Sc₃ZrO(100) surface (Cm) by RPBE → ΔE_N (RPBE) -2.80 eV
MgCuZn (Imma) by RPBE → ΔE_N (RPBE) 0.29 eV
La₉As₅O₅(001) surface (P4/n) by RPBE → ΔE_N (RPBE) -0.14 eV
Tb₃InS(201) surface (Pnma) by RPBE → ΔE_N (RPBE) -2.76 eV
ThMn₃Al₂(110) surface (Cmmm) by RPBE → ΔE_N (RPBE) -1.93 eV
Ca₂Zn₁₅Al₂ (R3̄m) by RPBE (remark: relaxed again to a volume 9% larger than its try's) → ΔE_N (RPBE) 0.04 eV
C15 CaIr2 (Fd-3m), (111) surface by RPBE → ΔE_N (RPBE) -0.43 eV, RPBE adsorption energy of N₂ -1.08 eV, RPBE adsorption energy of N relative to that of N₂ 0.65 eV
NiIr₂(110) surface (Immm) by RPBE → ΔE_N (RPBE) 0.03 eV